r2SCAN predicts that the Co1 Cu1 Ni1(100) surface (P4/nmm, No. 129) (film thickness 3.7 Å) has a work function of 4.3 eV.

r²SCAN+SOC predicts that C4 Ge2 Si5 Sn1 (Pm, No. 6) has a density of states within about 0.4 eV of the Fermi level of 0.150 states/eV per atom.

SevenNet-0 (machine-learned potential) gives Ga1 Hf6 P2 (P-62m, No. 189) a volume of 19 Å³ per atom.

LDA predicts that Fe1 Zn1 (P4/mmm, No. 123) has a density of states within about 0.2 eV of the Fermi level of 0.433 states/eV per atom, a mean Fermi velocity of 5.074 10⁵ m/s, a spin polarisation near the Fermi level of -38.19 % and a largest spin moment on one atom of 2.507 μB.

HSE06 predicts that a Sb-for-Sn substitution (Sb_Sn) (11-fold site) in La1 Rh1 Sn5 (P4/mmm, No. 123) (1/20 substitution) (remark: doubtful: it includes the strain energy of another functional's geometry) has a substitution energy of 0.1 eV.

HSE06 predicts that a neutral In-on-Al antisite (In_Al) (3-fold site) in Al2 As1 In4 N5 (Cm, No. 8) (36-atom host supercell, chemical potentials taken from the elemental phases) (remark: doubtful: it includes the strain energy of another functional's geometry) has a formation energy of 2.3 eV.

r²SCAN+rVV10 gives Sc substituting for Fe in FeB (Cmcm) (1 in 12) a density of states within about 0.4 eV of the Fermi level of 0.495 states/eV per atom, a spin polarisation near the Fermi level of -29.02 %, a net spin moment of the cell of 21.68 μB and a largest spin moment on one atom of 2.264 μB.

r2SCAN predicts that InB4Sb5 (Imm2) has a theoretical band gap of 0.0 eV.